Simulation summary

crystal & system & functional & remark & result \\
\hline
a-Al$_2$O$_3$ slab with 7.2 surface OH per nm² & reaction MoOF4 → MoOF3* + F* at a full inhibitor layer of bis(dimethylamino)dimethylsilane (bound by SiMe2(NMe2)2 + H* → SiC4H12N* + C2H7N; 1.8 per nm²), 1.11 nm² cell, gas at 10 Pa & transition-state theory on r²SCAN+rVV10 & not checked against measurements; from a constrained structure, not a true saddle; one patch of a glass that a learned potential made; the product can fall back, so it assumes a further step that takes 1 s; the slab has a lower form; the top may be a constrained point on the way into the layer; with estimated vibrations & log10(r$_{net}$ / s⁻¹) per site at 250 °C, competing reactions neglected 0.7; log10(r$_{net}$ / s⁻¹) per site at 400 °C, competing reactions neglected -2.4; log10(r$_{net}$ / s⁻¹) per site at 550 °C, competing reactions neglected -4.5 \\
bare Cu(111) surface & reaction AlMe3 → C3H8Al* + H* (by C-H scission; AlMe3 = trimethylaluminium) at a full inhibitor layer of acetic acid (bound by AcOH → C2H3O2* + ½ H2; 6.7 per nm²), less one molecule per cell,, 1.48 nm² cell, gas at 10 Pa & transition-state theory on optB88-vdW//r²SCAN+rVV10 & not checked against measurements; assumes that the H is carried off; the inhibitors move aside, over an unknown barrier; with estimated vibrations & log10(r$_{net}$ / s⁻¹) per site at 150 °C, competing reactions neglected -6.7; log10(r$_{net}$ / s⁻¹) per site at 250 °C, competing reactions neglected -5.5; log10(r$_{net}$ / s⁻¹) per site at 350 °C, competing reactions neglected -4.6 \\
bare Ru(0001) & reaction Ru(dmpd)2 → C14H21Ru* + H* (by C-H scission; Ru(dmpd)2 = bis(2,4-dimethylpentadienyl)ruthenium) at a full inhibitor layer of acetylacetone (enol) (bound by Hacac → C5H7O2* + ½ H2; 2.5 per nm²), less one molecule per cell,, 1.57 nm² cell, gas at 10 Pa & transition-state theory on r²SCAN+rVV10 & not checked against measurements; assumes that the H is carried off; with estimated vibrations & log10(r$_{net}$ / s⁻¹) per site at 150 °C, competing reactions neglected 3.9; log10(r$_{net}$ / s⁻¹) per site at 250 °C, competing reactions neglected 2.8; log10(r$_{net}$ / s⁻¹) per site at 350 °C, competing reactions neglected 2.0 \\
amorphous SiO2 with 4.1 OH per nm² & reaction O-H* + Ru(cymene)(chd) → O-Ru(cymene)(chd·H)* (Ru(cymene)(chd) = (1,3-cyclohexadiene)(p-cymene)ruthenium) at a full inhibitor layer of acetic acid (bound by AcOH + OH* → C2H3O2* + H2O; 3.4 per nm²), 1.45 nm² cell, gas at 10 Pa & transition-state theory on rev-vdW-DF2//r²SCAN+rVV10 & not checked against measurements; a spectator ligand has slipped on or left its metal; no saddle was found; one patch of a glass that a learned potential made; the product can fall back, so it assumes a further step that takes 1 s; the products lie above the transition state; the slab has a lower form; with estimated vibrations & log10(r$_{net}$ / s⁻¹) per site at 150 °C, competing reactions neglected -32.6; log10(r$_{net}$ / s⁻¹) per site at 250 °C, competing reactions neglected -29.5; log10(r$_{net}$ / s⁻¹) per site at 350 °C, competing reactions neglected -27.4 \\
amorphous Si3N4 with 4.3 NH2 and 4.3 NH per nm² & reaction CF3COOH → O2CCF3* + H* (opening one of the surface's Si-N bonds), 1.16 nm² cell, gas at 10 Pa & transition-state theory on rev-vdW-DF2//r²SCAN+rVV10 & this method missed its lab check on sticking probabilities; its edge-sharing tetrahedra may be unusually reactive; one patch of a glass that a learned potential made; the product can fall back, so it assumes a further step that takes 1 s; the slab has a lower form; with estimated vibrations & log10(r$_{net}$ / s⁻¹) per site at 150 °C, competing reactions neglected 1.6; log10(r$_{net}$ / s⁻¹) per site at 250 °C, competing reactions neglected -1.3; log10(r$_{net}$ / s⁻¹) per site at 350 °C, competing reactions neglected -3.3; log10(r$_{net}$ / s⁻¹) per site at 450 °C, competing reactions neglected -4.7 \\
Cu2O(100) with 5.6 bridging OH per nm² (a model of copper's native oxide) & reaction [C5H7O2]* + MoCl5 → Cl* + [C5H7O2]MoCl4* at a full inhibitor layer of acetylacetone (enol) (bound by Hacac + OH* → C5H7O2* + H2O; 2.8 per nm²), less one molecule per cell,, 1.43 nm² cell, gas at 10 Pa & transition-state theory on rev-vdW-DF2//r²SCAN+rVV10 & not checked against measurements; its electronic state is in doubt; other bonds change too; the product can fall back, so it assumes a further step that takes 1 s; with estimated vibrations & log10(r$_{net}$ / s⁻¹) per site at 250 °C, competing reactions neglected -7.5; log10(r$_{net}$ / s⁻¹) per site at 400 °C, competing reactions neglected -5.9; log10(r$_{net}$ / s⁻¹) per site at 550 °C, competing reactions neglected -6.6 \\
amorphous HfO2 with 6.7 OH per nm² & reaction O-H* + MoO2Cl2 → O-MoO2Cl* + HCl at a full inhibitor layer of (dimethylamino)trimethylsilane (bound by SiMe3(NMe2) + H* → SiC3H9* + C2H7N; 2.5 per nm²), less one molecule per cell,, 1.19 nm² cell, gas at 10 Pa & transition-state theory on optB88-vdW//r²SCAN+rVV10 & not checked against measurements; one patch of a glass that a learned potential made; with estimated vibrations & log10(r$_{net}$ / s⁻¹) per site at 250 °C, competing reactions neglected 4.2; log10(r$_{net}$ / s⁻¹) per site at 400 °C, competing reactions neglected 3.9; log10(r$_{net}$ / s⁻¹) per site at 550 °C, competing reactions neglected 3.2 \\
bare W(110) & reaction HfI4 → HfI3* + I* at a full inhibitor layer of butanethiol (bound by BuSH → C4H9* + S* + ½ H2; 2.7 per nm²), less one molecule per cell,, 1.48 nm² cell, gas at 10 Pa & transition-state theory on r²SCAN+rVV10 & not checked against measurements; from a constrained structure, not a true saddle; the inhibitors move aside, over an unknown barrier; the product can fall back, so it assumes a further step that takes 1 s; with estimated vibrations & log10(r$_{net}$ / s⁻¹) per site at 150 °C, competing reactions neglected -0.2; log10(r$_{net}$ / s⁻¹) per site at 250 °C, competing reactions neglected 0.0; log10(r$_{net}$ / s⁻¹) per site at 350 °C, competing reactions neglected 0.1 \\
Si(100)-(2×1):H with one H per dimer atom & reaction Ru(chd)(CO)3 → Ru(chd)(CO)2* + CO (Ru(chd)(CO)3 = tricarbonyl(1,3-cyclohexadiene)ruthenium), 1.18 nm² cell, gas at 10 Pa & transition-state theory on HSE06-D3(BJ)//r²SCAN+rVV10 & r2SCAN+rVV10 missed its lab check on sticking probabilities & log10(r$_{net}$ / s⁻¹) per site at 150 °C, competing reactions neglected -11.9; log10(r$_{net}$ / s⁻¹) per site at 250 °C, competing reactions neglected -9.6; log10(r$_{net}$ / s⁻¹) per site at 350 °C, competing reactions neglected -8.1; log10(r$_{net}$ / s⁻¹) per site at 450 °C, competing reactions neglected -6.9 \\
m-ZrO$_2$($\bar{1}$11) hydroxylated with 4.5 bridging OH nm⁻² & reaction [C2H3O2]* + Zr(NMe2)4 → NMe2* + [C2H3O2]Zr(NMe2)3* (Zr(NMe2)4 = tetrakis(dimethylamido)zirconium) at a full inhibitor layer of acetic acid (bound by AcOH + OH* → C2H3O2* + H2O; 4.5 per nm²), less one molecule per cell,, 1.33 nm² cell, gas at 10 Pa & transition-state theory on r²SCAN+rVV10 & not checked against measurements; from a constrained structure, not a true saddle; in the adsorbed product the ligand only bridges to the surface; the constraint may raise the top; the product can fall back, so it assumes a further step that takes 1 s; with estimated vibrations & log10(r$_{net}$ / s⁻¹) per site at 150 °C, competing reactions neglected -13.5; log10(r$_{net}$ / s⁻¹) per site at 250 °C, competing reactions neglected -15.0; log10(r$_{net}$ / s⁻¹) per site at 350 °C, competing reactions neglected -16.0 \\
TiN(111) + 1 ML O (next-layer N sites) + 1/3 ML H (on O) & reaction O-H* + HfCp2Cl2 → O-Hf(C5H5)Cl2* + CpH (HfCp2Cl2 = dichlorobis(cyclopentadienyl)hafnium), 0.93 nm² cell, gas at 10 Pa & transition-state theory on optB88-vdW//r²SCAN+rVV10 & r2SCAN+rVV10 missed its lab check on sticking probabilities; a structure isn't fully relaxed; the path was followed in a higher electronic state; with estimated vibrations & log10(r$_{net}$ / s⁻¹) per site at 150 °C, competing reactions neglected -7.7; log10(r$_{net}$ / s⁻¹) per site at 250 °C, competing reactions neglected -6.7; log10(r$_{net}$ / s⁻¹) per site at 350 °C, competing reactions neglected -6.1; log10(r$_{net}$ / s⁻¹) per site at 450 °C, competing reactions neglected -5.6 \\
bare Mo(110) surface & reaction C5H14NSi* + H2O → SiMe3(NMe2) + OH* at a full inhibitor layer of (dimethylamino)trimethylsilane (bound by SiMe3(NMe2) → SiC5H14N* + ½ H2; 2.0 per nm²), 1.54 nm² cell, gas at 10 Pa & transition-state theory on r²SCAN+rVV10 & this method missed its lab check on layers' densities and losses; includes a rearrangement of the surface; the loss may only thin the layer & log10(r$_{net}$ / s⁻¹) per site at 150 °C, competing reactions neglected 0.1; log10(r$_{net}$ / s⁻¹) per site at 250 °C, competing reactions neglected 0.3; log10(r$_{net}$ / s⁻¹) per site at 350 °C, competing reactions neglected 0.6; log10(r$_{net}$ / s⁻¹) per site at 450 °C, competing reactions neglected 0.7 \\
a-TiO$_2$ slab with 4.1 surface OH per nm² & reaction C5H13O3Si* + H* → C5H14O3Si at a full inhibitor layer of trimethoxy(propyl)silane (bound by Si(nPr)(OMe)3 + H* → SiC5H13O2* + CH4O; 2.0 per nm²), 1.46 nm² cell & transition-state theory on HSE06-D3(BJ)//r²SCAN+rVV10 & r2SCAN+rVV10 missed its lab check on layers' densities and losses; one patch of a glass that a learned potential made; the loss may only thin the layer; with estimated vibrations & log10(r$_{net}$ / s⁻¹) per site at 150 °C, competing reactions neglected -11.3; log10(r$_{net}$ / s⁻¹) per site at 250 °C, competing reactions neglected -5.3; log10(r$_{net}$ / s⁻¹) per site at 350 °C, competing reactions neglected -1.3; log10(r$_{net}$ / s⁻¹) per site at 450 °C, competing reactions neglected 1.6 \\
a-Ta$_2$O$_5$ slab with 4.7 surface OH per nm² & reaction O-H* + Ru(dmpd)2 → O-Ru(dmpd)* + Hdmpd (Ru(dmpd)2 = bis(2,4-dimethylpentadienyl)ruthenium), 1.27 nm² cell, gas at 10 Pa & transition-state theory on ωB97M-V//r²SCAN+rVV10 & r2SCAN+rVV10 missed its lab check on sticking probabilities; a higher saddle may lie on the way; an upper limit; one patch of a glass that a learned potential made; the slab has a lower form & log10(r$_{net}$ / s⁻¹) per site at 150 °C, competing reactions neglected 2.9; log10(r$_{net}$ / s⁻¹) per site at 250 °C, competing reactions neglected 4.1; log10(r$_{net}$ / s⁻¹) per site at 350 °C, competing reactions neglected 3.9; log10(r$_{net}$ / s⁻¹) per site at 450 °C, competing reactions neglected 3.5 \\
amorphous WO$_3$ with 4.1 OH/nm² (model of the native oxide on W) & reaction O-[C3H9Si]* + MoO2Cl2 → O-MoOCl2(O[C3H9Si])* at a full inhibitor layer of (dimethylamino)trimethylsilane (bound by SiMe3(NMe2) + H* → SiC3H9* + C2H7N; 2.7 per nm²), less one molecule per cell,, 1.46 nm² cell, gas at 10 Pa & transition-state theory on ωB97M-V//r²SCAN+rVV10 & not checked against measurements; one patch of a glass that a learned potential made; the product can fall back, so it assumes a further step that takes 1 s; with estimated vibrations & log10(r$_{net}$ / s⁻¹) per site at 250 °C, competing reactions neglected -11.3; log10(r$_{net}$ / s⁻¹) per site at 400 °C, competing reactions neglected -10.4; log10(r$_{net}$ / s⁻¹) per site at 550 °C, competing reactions neglected -11.2 \\